Computed values

formula & space group & case & functional & remark & engineering shear strain γ$_m$ corresponding to the stress maximum [%] \\
\hline
Ga1 N1 & F-43m & in shear on (111) along [11-2], other stresses relaxed & DFT (PBEsol) & not checked against measurements; another distortion may set in much earlier & 45.5 \\
Mo3Si & Pm-3n & Cr3Si-type structure, in shear on (001) along [110], other stresses relaxed & r2SCAN meta-GGA & not checked against measurements & 28 \\
C1 Si1 & F-43m & in shear on (001) along [110], other stresses relaxed & r2SCAN meta-GGA & not checked against measurements & 28 \\
Al1 N1 Ti2 & P6$_3$/mmc & MAX-phase structure, in shear on (0001) along [1-100], other stresses relaxed & r2SCAN meta-GGA & not checked against measurements & 12.2 \\
In & I4/mmm & body-centred tetragonal structure, in shear on (011) along [11-1], other stresses relaxed & RPBE & not checked against measurements; in r2SCAN the structure is unstable, or nearly so, even before it's strained; so low a stress is rough, and there may be a later peak; the functionals may not fail in the same way; earlier instabilities weren't tested & 19.9 \\
Ag & Fm-3m & in shear on (111) along [1-10], other stresses relaxed & DFT (PBEsol) & not checked against measurements & 12.2 \\